Calculated properties

brannerite-type ThTi2O6, at a temperature of 300 K
functional: r2SCAN
κ_lat (a axis): 3.4 W/m·K
b-axis lattice thermal conductivity: 4.8 W/m·K
c-axis lattice thermal conductivity: 3.2 W/m·K

Ta2RuPtSn2 (space group I-42d), at a temperature of 300 K
functional: r2SCAN
50% quantile of the κ_L-weighted phonon frequency distribution for a 100 nm grain size: 72 cm^-1
90% quantile of the κ_L-weighted phonon frequency distribution for a 100 nm grain size: 136 cm^-1

wurtzite ZnS, mobile holes (h⁺)
functional: PBEsol on HSE06 bands + spin-orbit coupling
drift mobility μ_d at T = 300 K: 39 cm² V⁻¹ s⁻¹
300 K thermoelectric weighted mobility (μ_W): 46 cm² V⁻¹ s⁻¹
D(300 K): 1.0 cm²/s
momentum relaxation time at 300 K: 26 fs
acoustic-mode share of the electrical resistance to the nearest 5 per cent: 10
transport effective mass at 300 K: 1.2 mₑ

CaZn (space group Cmcm)
functional: r2SCAN
average Ca vibrational frequency ω_av: 138 cm^-1
average Zn vibrational frequency ω_av: 106 cm^-1

CaAu2SnSe4 (space group I222)
functional: r2SCAN
remark: signs depend on the cell's orientation
second-order nonlinear coefficient d14: 15.0 pm/V

AgBi(CO3)2 (space group C2/c)
functional: r2SCAN
electron Fröhlich coupling constant: 4.94
electron polaron binding energy: 211 meV
α_h: 7.98
average energy of the polar longitudinal-optic modes: 41 meV

Lu2Cu(SO4)2(TeO3)2 (space group P-1)
functional: r2SCAN
r.m.s. amplitude of vibration of oxygen parallel to the a axis at 298 K: 0.111 angstrom
r.m.s. amplitude of vibration of oxygen parallel to the b axis at 298 K: 0.118 angstrom
root-mean-square displacement of oxygen along the c axis at 298 K: 0.120 angstrom

ZrZn (space group Pm-3m)
functional: r2SCAN + spin-orbit coupling
remark: The undoped crystal's own electrons and holes change the coefficient by 10 μV/K or more up to 10²¹ per cm³ at 300 K, up to 10²¹ at 600 K and up to 10²¹ at 900 K, and the second set's often at heavier doping and lower temperature too. Those values hang on the overlap, and on giving electrons and holes the same relaxation time. HSE06 gives these bands no gap
intrinsic carrier concentration at 300 K: 3.3e+20 cm⁻³
intrinsic carrier concentration at 600 K: 4.7e+20 cm⁻³
intrinsic carrier concentration at 900 K: 7.2e+20 cm⁻³

La3Pt2CuIn3 (space group P-62m)
functional: PBEsol + spin-orbit coupling
ħω_max: 23 meV

K2PdS2 (space group Immm), at a temperature of 600 K
functional: r2SCAN
cubic-to-harmonic force ratio in percent at classical thermal displacements: 30
four-phonon percentage of the total scattering rate of heat-carrying phonons: 22
tunnelling contribution as a percentage of thermal conductivity: 9

Ba2SrRuO6 (space group I4/m), at a temperature of 300 K
functional: r2SCAN
50% quantile of the κ_L-weighted phonon frequency distribution for a 100 nm grain size: 113 cm^-1
90% quantile of the κ_L-weighted phonon frequency distribution for a 100 nm grain size: 407 cm^-1

RbInTe2 (space group I4/mcm)
functional: r2SCAN+rVV10
E_form: -0.9 eV atom⁻¹